the reaction TiBr4(g) + 7/3 Al(CH3)3(g) + 7/2 H2(g) → TiAl(s) + 4/3 AlBr3(g) + 7 CH4(g) by CCSD(T) with measured sublimation enthalpies and rev-vdW-DF2's formation energy of the solid -> reaction enthalpy at 298 K -4.73 eV
reaction Mo(N(CH3)2)4(g) + 8/7 HCHO(g) → Mo(s) + 24/7 HN(CH3)2(g) + 4/7 HCN(g) + 8/7 CO(g) + 4/7 CH3(g) by ωB97M(2) with measured sublimation enthalpies (remark: the same calculation in ωB97M-V missed its lab check) -> reaction enthalpy at 298 K -0.17 eV
reaction Ti(CH3)2Cp2(g) + Si2H6(g) → TiSi2(s) + 2 CpH(g) + C2H4(g) + 3 H2(g) by ωB97M-V with measured sublimation enthalpies and rev-vdW-DF2's formation energy of the solid (remark: this method missed its lab check) -> reaction enthalpy at 298 K 0.12 eV
reaction 2 Ni(tmeda)Cl2(g) + 8/7 SiH3CH3(g) → Ni2Si(s) + 2 tmeda(g) + 1/7 SiCl4(g) + 8/7 CH3(g) + 24/7 HCl(g), tmeda: tetramethylethylenediamine by CCSD(T) with measured sublimation enthalpies and rev-vdW-DF2's formation energy of the solid -> reaction enthalpy at 298 K 2.98 eV
the reaction Ru(acac)3(g) + SiCl4(g) + 25/2 H2(g) → RuSi(s) + 15/2 C2H4(g) + 4 HCl(g) + 6 H2O(g), acac: acetylacetonate by ωB97M-V with measured sublimation enthalpies and rev-vdW-DF2's formation energy of the solid (remark: this method missed its lab check) -> reaction enthalpy at 298 K 1.75 eV
reaction Co(EtCp)2(g) + 4 SiH3Cl(g) → CoSi2(s) + 2 cyclo[C(CHCH3)CHCHCHCH](g) + 2 SiCl2(g) + 7 H2(g) by ωB97M(2) with measured sublimation enthalpies and rev-vdW-DF2's formation energy of the solid (remark: the same calculation in ωB97M-V missed its lab check) -> reaction enthalpy at 298 K 4.48 eV
formation of solid WSi2 from W(C6H6)2(g), 2 SiCl4(g) and 4 H2(g) with release of 2 C6H6(g) and 8 HCl(g) by ωB97M(2) with measured sublimation enthalpies and rev-vdW-DF2's formation energy of the solid (remark: the same calculation in ωB97M-V missed its lab check) -> reaction enthalpy at 298 K 3.24 eV
reaction TaBr5(g) + 7/3 [AlCl3]2(g) + 7 H2(g) → Al3Ta(s) + 5/3 AlBr3(g) + 14 HCl(g) by ωB97M(2) with measured sublimation enthalpies and rev-vdW-DF2's formation energy of the solid (remark: the same calculation in ωB97M-V missed its lab check) -> reaction enthalpy at 298 K 14.85 eV
reaction Ir(EtCp)(cod)(g) + AlCl3(g) + 6 H2(g) → IrAl(s) + 15/2 C2H4(g) + 3 HCl(g), cod: 1,5-cyclooctadiene by ωB97M(2) with measured sublimation enthalpies and rev-vdW-DF2's formation energy of the solid (remark: the same calculation in ωB97M-V missed its lab check) -> reaction enthalpy at 298 K 4.70 eV
MoCl5(g) + 13/4 SiH3CH3(g) → MoSi2(s) + 5/4 SiCl4(g) + 13/4 H2(g) + 13/4 CH4(g) by ωB97M(2) with measured sublimation enthalpies and rev-vdW-DF2's formation energy of the solid (remark: the same calculation in ωB97M-V missed its lab check) -> reaction enthalpy at 298 K -7.00 eV
reaction Ru(MeCp)2(g) + 31 O3(g) → Ru(s) + 12 CO2(g) + 31 O2(g) + 7 H2O(g) by ωB97M(2) with measured sublimation enthalpies (remark: the same calculation in ωB97M-V missed its lab check) -> reaction enthalpy at 298 K -123.90 eV
reaction 3 MoBr4(g) + SiCl4(g) + 8 H2(g) → Mo3Si(s) + 12 HBr(g) + 4 HCl(g) by CCSD(T) with measured sublimation enthalpies and rev-vdW-DF2's formation energy of the solid -> reaction enthalpy at 298 K 1.11 eV
reaction Ir(acac)3(g) + 69/2 H2O2(g) → Ir(s) + 15 CO2(g) + 45 H2O(g), acac: acetylacetonate by ωB97M-V with measured sublimation enthalpies (remark: this method missed its lab check) -> reaction enthalpy at 298 K -112.49 eV
IrF6(g) + 5/2 SiH3Cl(g) → IrSi(s) + 3/2 SiF4(g) + 5/2 H2(g) + 5/2 HCl(g) by CCSD(T) with measured sublimation enthalpies and rev-vdW-DF2's formation energy of the solid -> reaction enthalpy at 298 K -15.87 eV
reaction Cu(acac)2(g) + 4 Al(CH3)3(g) → CuAl2(s) + 2 Al(acac)(CH3)2(g) + 8/3 CH3CCH(g) + 20/3 H2(g), acac: acetylacetonate by ωB97M-V with measured sublimation enthalpies and rev-vdW-DF2's formation energy of the solid (remark: this method missed its lab check) -> reaction enthalpy at 298 K 1.70 eV
reaction Rh(C2H4)2Cp(g) + 5 (CH3)2NNH2(g) → Rh(s) + 5 CH3NCH2(g) + 2 C2H4(g) + 5 HCN(g) + 15/2 H2(g) by ωB97M(2) with measured sublimation enthalpies (remark: the same calculation in ωB97M-V missed its lab check) -> reaction enthalpy at 298 K 6.29 eV
deposition of NiSi2(s) from Ni(CO)4(g) and 2 SiH3N(CH3)2(g), releasing 2 HN(CH3)2(g), 4 CO(g) and 2 H2(g) by ωB97M-V with measured sublimation enthalpies and rev-vdW-DF2's formation energy of the solid (remark: this method missed its lab check) -> reaction enthalpy at 298 K 0.08 eV
the reaction TaI5(g) + 13/8 Si2H6(g) → TaSi2(s) + 5/4 SiI4(g) + 39/8 H2(g) by ωB97M(2) with measured sublimation enthalpies and rev-vdW-DF2's formation energy of the solid (remark: the same calculation in ωB97M-V missed its lab check) -> reaction enthalpy at 298 K -2.03 eV
reaction Ru(acac)2(CO)2(g) + 6 Al(CH3CH(CH2)CH3)3(g) → RuAl6(s) + 2 CH3CCC(CH3)O(g) + 7 CH3CH(CH3)CH3(g) + 11 CH3C(CH2)CH3(g) + 2 CO(g) + H2(g) + 2 H2O(g), acac: acetylacetonate by ωB97M-V with measured sublimation enthalpies and rev-vdW-DF2's formation energy of the solid (remark: this method missed its lab check) -> reaction enthalpy at 298 K 5.94 eV
reaction TiI4(g) + 3/2 [AlI3]2(g) + 13/2 H2(g) → Al3Ti(s) + 13 HI(g) by ωB97M(2) with measured sublimation enthalpies and rev-vdW-DF2's formation energy of the solid (remark: the same calculation in ωB97M-V missed its lab check) -> reaction enthalpy at 298 K 12.79 eV
reaction TiCl4(g) + SiCl4(g) + 4 H2(g) → TiSi(s) + 8 HCl(g) by ωB97M-V with measured sublimation enthalpies and rev-vdW-DF2's formation energy of the solid (remark: this method missed its lab check) -> reaction enthalpy at 298 K 5.15 eV
the reaction Ni(PF3)4(g) + 1/2 Si2H6(g) → NiSi(s) + 4 PF3(g) + 3/2 H2(g) by CCSD(T) with measured sublimation enthalpies and rev-vdW-DF2's formation energy of the solid -> reaction enthalpy at 298 K 0.49 eV
the reaction 3 Ir(EtCp)(cod)(g) + 5/3 Si3H8(g) → Ir3Si5(s) + 3 cyclo[C(CHCH3)CHCHCHCH](g) + 3 CHCCCH(g) + 6 C2H2(g) + 103/6 H2(g), cod: 1,5-cyclooctadiene by ωB97M(2) with measured sublimation enthalpies and rev-vdW-DF2's formation energy of the solid (remark: the same calculation in ωB97M-V missed its lab check) -> reaction enthalpy at 298 K 26.66 eV
reaction Sc(Me-amd)3(g) + 2 [AlCl3]2(g) + 4 H2(g) → Al3Sc(s) + Al(Me-amd)Cl2(g) + 2 CH3CHNCH3(g) + 2 HCN(g) + 10 HCl(g), Me-amd: N,N'-dimethylacetamidinate by ωB97M-V with measured sublimation enthalpies and rev-vdW-DF2's formation energy of the solid (remark: this method missed its lab check) -> reaction enthalpy at 298 K 16.87 eV